Formula & System & Method & Remark & Optical effective mass along a (undoped host with as many electrons in rigid bands) [m_e] & Optical effective mass along b (undoped host with as many electrons in rigid bands) [m_e] & Optical effective mass normal to a and b (undoped host with as many electrons in rigid bands) [m_e] \\
\hline
β-Ga2O3 (C2/m) containing Hf_Ga defects at 6.3×10²⁰ cm⁻³ (1.67% of all Ga sites) & periodic neutral impurity centers, 6 O in the first coordination shell, pristine r2SCAN lattice vectors, non-SOC calculation & TASK on r2SCAN geometries & the same calculation in HSE06 missed its lab check & 0.421 & 0.403 & 0.396 \\
β-Ga2O3 (space group C2/m) doped with 1.6×10²¹ cm⁻³ Ta (4.17% substitution on the Ga sublattice) & periodic neutral impurity centers, 6 O in the first coordination shell, pristine r2SCAN lattice vectors, non-SOC calculation & r2SCAN & the same calculation in HSE06 missed its lab check & 0.501 & 0.479 & 0.475 \\
β-Ga2O3 (C2/m) containing Si_Ga defects at 9.5×10²⁰ cm⁻³ (2.5% of all Ga sites) & periodic neutral impurity centers, 4 O in the first coordination shell, pristine r2SCAN lattice vectors, non-SOC calculation & r2SCAN & the same calculation in HSE06 missed its lab check & 0.436 & 0.424 & 0.417 \\
β-Ga2O3 (space group C2/m) doped with 1.6×10²¹ cm⁻³ Br (2.78% substitution on the O sublattice) & periodic array of neutral dopants, site beside 3 Ga (1 of them tetrahedral), at the undoped r2SCAN lattice, no spin-orbit coupling & TASK on r2SCAN geometries & the same calculation in HSE06 missed its lab check; forms that distort the whole host were lower & 0.517 & 0.482 & 0.480 \\
β-Ga2O3 (C2/m) containing Ge_Ga defects at 6.3×10²⁰ cm⁻³ (1.67% of all Ga sites) & r2SCAN cell dimensions of the dopant-free crystal, periodic neutral dopants on 4-coordinate sites with O ligands, local point group m, spin-orbit effects excluded & LAK on r2SCAN geometries & the same calculation in HSE06 missed its lab check; another form is close in energy, and other methods may prefer it & 0.400 & 0.393 & 0.386 \\
β-Ga2O3 (C2/m) with Ce on 4.17% of the Ga sites (1.6×10²¹ cm⁻³) & periodic array of neutral dopants, site beside 6 O, at the undoped r2SCAN lattice, site symmetry m, no spin-orbit coupling & LAK on r2SCAN geometries & the same calculation in HSE06 missed its lab check; dopant states pin the Fermi level, so the carrier count is an estimate & 0.325 & 0.324 & 0.313 \\
β-Ga2O3 (C2/m) with Ce on 2.5% of the Ga sites (9.5×10²⁰ cm⁻³) & periodic array of neutral dopants, site beside 6 O, at the undoped r2SCAN lattice, no spin-orbit coupling & LAK on r2SCAN geometries & the same calculation in HSE06 missed its lab check; dopant states pin the Fermi level, so the carrier count is an estimate & 0.344 & 0.341 & 0.332 \\
β-Ga2O3 (space group C2/m) doped with 3.2×10²¹ cm⁻³ Si (8.33% substitution on the Ga sublattice) & periodic neutral impurity centers, 4 O in the first coordination shell, pristine r2SCAN lattice vectors, non-SOC calculation & r2SCAN & the same calculation in HSE06 missed its lab check & 0.625 & 0.583 & 0.574 \\